DFT results

1. glassy InGaZnO4, In atom (neighbours O at 2.08, 2.09, 2.11, 2.17 and 2.28 Å; H at 2.02 Å; nearest metal Ga at 2.99 Å; 2.02 Å from the defect) at an O vacancy holding two H (charge +1; as two H on metals; the missing O was bonded to 3 In and 1 Zn; nearest metals Zn at 1.7 Å, In at 2.3 Å, In at 2.3 Å, In at 2.5 Å and Zn at 3.0 Å): r²SCAN (remark: a learned potential made the glass; the structure isn't a minimum in HSE06; this form is never the stable one in HSE06) s-orbital spin population in the atom's PAW sphere -0.004 electrons, l = 1 projected spin population in the atom's PAW augmentation sphere 0.003 electrons, l = 2 spin population in the atom's PAW augmentation sphere 0.011 electrons
2. amorphous Ga-Zn mixed oxide with a molar Ga-to-Zn ratio of 5:1, Ga atom (neighbours O at 1.87 and 1.87 Å; H at 1.68 Å; nearest metal Ga at 2.93 Å; 1.6 Å from the defect) with the most spin in its sphere at an O vacancy holding one H (charge 0; as H on metal; the missing O was bonded to 3 Ga; nearest metals Ga at 1.6 Å, Ga at 1.8 Å, Ga at 2.3 Å, Ga at 3.4 Å and Ga at 3.5 Å): LAK on r2SCAN geometries (remark: a learned potential made the glass; this form is never the stable one in HSE06) s-orbital spin population in the atom's PAW sphere 0.205 electrons, l = 1 projected spin population in the atom's PAW augmentation sphere 0.134 electrons, l = 2 spin population in the atom's PAW augmentation sphere -0.002 electrons
3. a-In–Ga–Zn–O with cation ratio In:Ga:Zn = 1:3:6, O atom (neighbours Zn at 1.93 Å (which has 4 O), Zn at 2.03 Å (4 O), In at 2.17 Å (5 O), In at 2.29 Å (4 O); 2.9 Å from the defect) at an O vacancy (charge +1; the missing O was bonded to 1 In and 2 Zn; nearest metals In at 2.0 Å, Zn at 2.5 Å, Zn at 2.9 Å, Zn at 2.9 Å and Zn at 3.0 Å): HSE06 on r2SCAN geometries (remark: a learned potential made the glass; it may ionize in a larger cell; this form is never the stable one in HSE06) s-orbital spin population in the atom's PAW sphere 0.010 electrons, l = 1 projected spin population in the atom's PAW augmentation sphere 0.032 electrons
4. a-In–Ga–Zn–O with cation ratio In:Ga:Zn = 3:1:1, In atom (neighbours O at 2.08, 2.08, 2.11, 2.28, 2.37 and 2.60 Å; nearest metal Zn at 3.09 Å; 4.84 Å from the defect) at an O vacancy (charge +1; the missing O was bonded to 2 In and 1 Ga; nearest metals Ga at 1.8 Å, In at 2.0 Å, In at 2.9 Å, In at 3.3 Å and Zn at 3.3 Å): HSE06 on r2SCAN geometries (remark: a learned potential made the glass; this form is never the stable one in HSE06) s-orbital spin population in the atom's PAW sphere 0.004 electrons, l = 1 projected spin population in the atom's PAW augmentation sphere 0.001 electrons, l = 2 spin population in the atom's PAW augmentation sphere 0.000 electrons
5. glassy Ga2O3, Ga atom (neighbours O at 1.83, 1.88, 1.93, 1.95 and 2.14 Å; nearest metal Ga at 2.91 Å; 3.73 Å from the defect) at interstitial H (charge 0; as a hydroxyl; nearest metals Ga at 2.2 Å, Ga at 2.6 Å, Ga at 2.7 Å, Ga at 2.7 Å and Ga at 2.7 Å): LAK on r2SCAN geometries (remark: a learned potential made the glass; this form is never the stable one in HSE06) s-orbital spin population in the atom's PAW sphere -0.001 electrons, l = 1 projected spin population in the atom's PAW augmentation sphere -0.002 electrons, l = 2 spin population in the atom's PAW augmentation sphere -0.001 electrons